Computed values

Crystal, Case, Theory, Remark, Result
Si2H6* → SiH3SiH2* + H* step on a CoSi(100) slab with Co/Si termination and 2.6 acac per nm² already adsorbed, "1.56 nm² cell, acac: acetylacetonate", RPBE//rev-vdW-DF2, -, "reverse reaction barrier with respect to separately adsorbed products 0.50 eV; E_a,app (from the gas-phase reactant) 0.33 eV"
the reaction HCOOH* → COOH* + H* on Ru(10-15) precovered with 1.8 (Cp) per nm², 1.69 nm² cell, rev-vdW-DF2, "this method missed its lab check on clean surfaces' barriers; no saddle, as the path falls straight to the products", "forward barrier on the proposed reaction coordinate, measured from the adsorbed reactant 0.02 eV; highest energy on the proposed pathway, referenced to products adsorbed on separate slabs 0.86 eV"
α-cristobalite SiO2(101) surface with a single-silanol density of 4.9 nm⁻², "reaction O-H* + O-ZrCl3* → (O)2ZrCl2* + HCl (later ligand exchange; following O-H* + ZrCl4 → O-ZrCl3* + HCl; the grafted Zr is bonded to one O and one OH of the surface), periodic surface cell, 1.63 nm²", r²SCAN+rVV10, this method missed its lab check on barriers, "activation barrier 0.68 eV; energy barrier of the reverse surface reaction, from adsorbed products 0.11 eV; overall energy barrier including desorption (largest rise from any state to a later one) 0.80 eV"
As dangling bond (backed by two Ga and one As) with added OH near the interface of Al2O3 on As-terminated GaAs(001), "in the GaAs layer, 1.2 Å from its lower arsenic-terminated (001) boundary with Al2O3 (interface 2)", HISS, "one site in one model; the site was built around H, so may be tight; a lower structure may be missing; the passivant also bonds to other atoms; not checked against measurements", "binding energy (positive if bound) relative to a free OH radical, Fermi level at the VBM of GaAs 3.59 eV"
gaseous MgCl(NEtMe), name: chloro(ethylmethylamido)magnesium, ωB97M-V//ωB97X-D3(BJ), not checked against measurements, vertical ionisation energy (VIE) 7.72 eV; first adiabatic ionization energy 7.46 eV; electron affinity (adiabatic) 0.54 eV; vertical detachment energy of the anion 1.35 eV
splitting of surface-bound Ta(CH3)3Cl2 into adsorbed Ta(CH3)3Cl and one chlorine adatom on the silicon-terminated (10-12) face of TaSi2 precovered with 6.5 iodine atoms per square nanometer, cell cross-section 1.53 nm^2, harmonic transition-state theory on rev-vdW-DF2, "this method missed its lab check on clean surfaces' barriers; the saddle has no imaginary mode on a rigid slab; the surface itself rearranges; the layer rearranges into a higher form than its reference, and a lower one may exist; the search may have missed a lower arrangement of the layer; the saddle is mainly another motion than the bond's breaking; may be too fast, as any rise to the separated fragments isn't counted", "log10 γ (reaction probability per gas-phase collision with the surface, no blocking by the layer, 300 °C) -18.7"
"Hf0.5Zr0.5O2:Ga,P (6.25 and 6.25 cat%, respectively) in the monoclinic P21/c phase", "zero stress, one Hf14Zr14Ga2P2O64 special quasirandom structure (SQS)", HSE06 on r²SCAN+rVV10 geometries, not checked against measurements, "energy of the highest filled state with respect to the polar Pca2_1 phase's, with the anions as the alignment reference 0.06 eV; CBO with respect to the polar Pca21 phase, aligned at the anions -0.09 eV"
amorphous oxide with a metal composition of In:Ga:Zn = 2:1:3, "O atom (neighbours Ga at 1.91 Å (which has 5 O), Zn at 2.07 Å (4 O), Zn at 2.08 Å (5 O), In at 2.31 Å (6 O), In at 2.43 Å (6 O)), 1 eV broadening applied, energies calibrated with the experimental ZnO peak, for defect-free quenched realization 6 after reorganising to a lower-energy structure", LAK with a full core hole on r²SCAN geometries, such values missed their lab check; a learned potential made the glass, leading-edge position of the O K-edge XAS at σ_abs = 0.25 Mb 531.78 eV; center of mass of the O K-edge XAS spectrum between 528 and 548 eV 538.83 eV; O K-edge NEXAFS peak position (1st of 4) 533.2 eV; photon energy of O K-edge absorption peak 2 of 4 536.1 eV; hν at O K-edge XAS peak 3 of 4 538.1 eV; photon energy of the 4th of 4 absorption maxima at the oxygen K edge 541.1 eV